Computed values

## otavite (CdCO3) (space group R-3c)
r²SCAN results
formation enthalpy: -1.51 eV atom⁻¹
experiment: formation enthalpy -750.6 kJ/mol (otavite, 298 K)

## alpha-KNO3 (space group Pnma)
HSE06+D3 results
formation enthalpy: -1.06 eV atom⁻¹
experiment: formation enthalpy -494.5 kJ/mol, or -1.025 eV/atom (niter, 298 K)

## Ag2BeGeO4 (space group I-4, #82)
r²SCAN results
formation enthalpy: -1.45 eV atom⁻¹

## Ca3Al2O6 (C3A) (space group I4/mmm, #139)
HSE results
formation enthalpy: -3.06 eV atom⁻¹
experiment: Ca3Al2O6 (Pa-3): formation enthalpy -3587.8 kJ/mol (298.15 K)